| Compound | Space group | System | Theory | Result |
|---|---|---|---|---|
| cubic Cd3BeS4 | P-43m, no. 215 | (001) plane strained biaxially by -0.5% | PBEsol | mean atomic volume 22 A^3/atom |
| tetragonal Cr3V2 | I4/mmm, no. 139 | biaxially strained by +1% in the (110) plane, cell otherwise fixed | r2SCAN+rVV10 | DOS near EF (about ±0.2 eV) 0.659 states/eV per atom; E(ε) − E(0) 4.047 meV/atom; mean in-plane stress (negative in compression) 5.210 GPa |
| orthorhombic Zn3AuLa2 | Pmm2, no. 25 | - | r2SCAN | mean atomic volume 23 A^3/atom |
| rhombohedral Al3CoTi2 | R-3m, no. 166 | - | r2SCAN | ΔHf -0.4 eV/atom |